{"compound": "a-SiO₂ with OH coverage of 4.1 nm⁻²", "system": "C atom (in C5H9N2, which has no bond to the surface; bonded to H, C and N; one of 2 alike) of reacted 1,3-dimethylimidazol-2-ylidene (turned into C5H9N2 (with H from the slab, with no bond to the surface)), surface coverage 0.69 nm⁻²", "method": "PBEsol ΔSCF on r2SCAN+rVV10 geometries", "remark": "its lab check passed, but had no case like this; one small patch, and a learned potential made the glass; the surface is metastable, as it has a lower form; other products may be lower", "C 1s core-level binding energy (CLBE, from the surface's pre-adsorption vacuum level, aligned to one measured peak) [eV]": 292.11}
{"compound": "bare Mo(110)", "system": "C atom (bonded to 3 H and C) of intact adsorbed EtSH, coverage 0.89 per nm²", "method": "RPBE ΔSCF on r2SCAN+rVV10 geometries", "remark": "its lab check passed, but had no case like this; at best metastable, as a reacted form is lower; the hole is probably overscreened in this small cell; a charge-transfer final state, so the main line may lie higher", "C 1s core-electron binding energy (CEBE) from EF on a scale anchored to one measured line [eV]": 285.38}